When IrIn6 in P4/mmm (+3% biaxial strain in the (110) plane) is calculated with HISS, the average volume per atom is 24.3 Å^3/atom.